Calculated properties

yttrium zirconium nitride (YZr2N) (Cmmm, No. 65), (021) slab; r2SCAN meta-GGA; electron work function 2.97 eV
hafnium molybdenum germanide (Hf4MoGe3) (I4/mcm, No. 140), (210) slab; r2SCAN meta-GGA; electron work function 3.99 eV